1. N1 Ta1 Ti3 (Pm-3m, no. 221), neutral titanium vacancy defect, cell size N_atoms = 40: r²SCAN density of states within about 0.4 eV of the Fermi level 0.708 states/eV per atom
2. Ba1 Cu2 Ge1 Se4 (P3_121, no. 152), mercury substitutional on copper, 1/6 substitution: r²SCAN substitution energy 0.95 eV
3. BaMn2As2O (P4/mmm), neutral As-on-Mn antisite, 24-atom cell: GGA-PBEsol mean outward shift of the defect site's first shell of neighbours 0.103 Å, largest shift of a host atom 0.103 Å
4. P1 Rb1 S3 (Immm, no. 71), arsenic substitutional on phosphorus, 1/8 substitution: DFT-LDA calculated widest gap near the Fermi level 1.415 eV, calculated gap between filled and empty levels 1.415 eV